With r2SCAN with HSE06 band edges, we obtain for PtSi on Si(111), with segregated As (remark: this method failed its lab check) an n-type Schottky barrier of 0.32 eV and a p-type Schottky barrier of 0.79 eV.
Calculations on the Ir2Si/silicon (110) interface, with interfacial B with r2SCAN with HSE06 band edges (remark: this method failed its lab check) yield an n-type Schottky barrier of 0.83 eV and a p-type Schottky barrier of 0.29 eV.
With r2SCAN+rVV10 with HSE06 band edges, we obtain for the lanthanum oxyorthosilicate (−101)–vanadium (110) interface an n-type Schottky barrier of 1.97 eV.
Calculations on a P4_2/nmc Nb4O5 (100)/Fddd scandium(III) telluride (001) stack with r2SCAN+rVV10 with HSE06 band edges (remark: this method failed a lab check: a barrier's change between two metals on one substrate) yield an n-type Schottky barrier of 0.09 eV and a p-type Schottky barrier of 0.24 eV.
With r2SCAN with HSE06 band edges, we obtain for the YAg/4H-SiC (0001) interface (remark: this method failed its lab check) an n-type Schottky barrier of 1.23 eV and a p-type Schottky barrier of 1.91 eV.
With r2SCAN+rVV10 with HSE06 band edges, we obtain for Pt(111) on LaInO3(001) (orthorhombic perovskite structure) an n-type Schottky barrier of 2.07 eV.
Calculations on a P2_1/m molybdenum ditelluride (001)/P6_3mc cadmium sulfide (10-10) stack with r2SCAN+rVV10 with HSE06 band edges (remark: this method failed a lab check: a barrier's change between two metals on one substrate) yield an n-type Schottky barrier of 0.49 eV and a p-type Schottky barrier of 1.70 eV. Experiment gives the interface of MoTe2 with CdS (wurtzite) a valence band offset of 0.9 eV (MoTe2's edge is the higher, textured CdS(0001) film on MoTe2(0001), photoemission).
Calculations on the Y3Si5/silicon (001) interface, with interfacial S with r2SCAN with HSE06 band edges (remark: this method failed its lab check) yield an n-type Schottky barrier of 0.40 eV and a p-type Schottky barrier of 0.72 eV.
Calculations on Lu3Si5 on Si(110), with segregated Pt with r2SCAN with HSE06 band edges (remark: this method failed its lab check) yield an n-type Schottky barrier of 0.65 eV and a p-type Schottky barrier of 0.47 eV.
Calculations on the rhodium ditelluride/monolayer WSSe (Se side down) junction with r2SCAN+rVV10 with HSE06 band edges (remark: this method failed a lab check: a barrier's change between two contacts, against spectra) yield an n-type Schottky barrier of 1.473 eV and a p-type Schottky barrier of 0.457 eV.
Calculations on a R-3m SrSn2As2 (0001)/P6_3/m silicon nitride (10-10) stack with r2SCAN+rVV10 with HSE06 band edges (remark: this method failed a lab check: a barrier's change between two metals on one substrate) yield an n-type Schottky barrier of 3.74 eV and a p-type Schottky barrier of 2.06 eV.
With r2SCAN+rVV10 with HSE06 band edges, we obtain for Pm-3m YbHg(111) on C2/m MnPS3(001) (remark: this method failed a lab check: a barrier's change between two metals on one substrate) an n-type Schottky barrier of 0.55 eV and a p-type Schottky barrier of 2.44 eV.
With r2SCAN with HSE06 band edges, we obtain for the V3B2/boron arsenide (001) interface (remark: this method failed its lab check) an n-type Schottky barrier of 1.22 eV and a p-type Schottky barrier of 0.54 eV.
Calculations on a Pm-3m HfRu (110)/Pnma sodium magnesium fluoride (001) stack with r2SCAN+rVV10 with HSE06 band edges (remark: this method failed a lab check: a barrier's change between two metals on one substrate) yield an n-type Schottky barrier of 2.59 eV and a p-type Schottky barrier of 7.02 eV.
Calculations on the a-Si0.9Nd0.1O1.95/gallium nitride insulator-semiconductor interface with r2SCAN with hybrid band edges (remark: a learned potential made the glass; this method failed a lab check: barrier for electrons; 4f levels left out) yield a conduction band offset (barrier for electrons) of 3.57 eV.
Calculations on the strontium monosilicide/silicon (001) interface, with interfacial Te with r2SCAN with HSE06 band edges (remark: this method failed its lab check) yield an n-type Schottky barrier of 0.22 eV and a p-type Schottky barrier of 0.89 eV.
Calculations on the gallium (010)/monolayer hafnium disulfide junction with r2SCAN+rVV10 with HSE06 band edges (remark: this method failed a lab check: a barrier's change between two contacts, against spectra) yield an n-type Schottky barrier of 0.32 eV and a p-type Schottky barrier of 1.733 eV.
Calculations on a R-3 Pd20Te7 (01-12)/Fd-3m magnesium aluminate (110) stack with r2SCAN+rVV10 with HSE06 band edges (remark: this method failed a lab check: a barrier's change between two metals on one substrate) yield an n-type Schottky barrier of 3.71 eV and a p-type Schottky barrier of 3.56 eV.
With r2SCAN with HSE06 band edges, we obtain for the titanium nitride/O-terminated diamond (111) interface (remark: this method failed its lab check) an n-type Schottky barrier of 3.52 eV and a p-type Schottky barrier of 1.78 eV.
Calculations on the HfPd3/O-terminated diamond (001) interface with r2SCAN with HSE06 band edges (remark: this method failed its lab check) yield an n-type Schottky barrier of 3.15 eV and a p-type Schottky barrier of 2.14 eV.
Calculations on the pentatitanium trisilicide/silicon (110) interface, with interfacial In with r2SCAN with HSE06 band edges (remark: this method failed its lab check) yield an n-type Schottky barrier of 0.31 eV and a p-type Schottky barrier of 0.81 eV.
With r2SCAN+rVV10 with HSE06 band edges, we obtain for a Pm-3m TmAu (110)/Fm-3m chromium nitride (100) stack (remark: this method failed a lab check: a barrier's change between two metals on one substrate; 4f levels left out) an n-type Schottky barrier of 0.59 eV and a p-type Schottky barrier of 1.03 eV.
Calculations on the lanthanum scandate (001)–strontium (111) interface with r2SCAN+rVV10 with HSE06 band edges yield an n-type Schottky barrier of 1.39 eV.
Calculations on a P6_3/mmc strontium (10-11)/P6_3mc magnesium telluride (10-10) stack with r2SCAN+rVV10 with HSE06 band edges (remark: this method failed a lab check: a barrier's change between two metals on one substrate) yield an n-type Schottky barrier of 0.80 eV and a p-type Schottky barrier of 2.31 eV.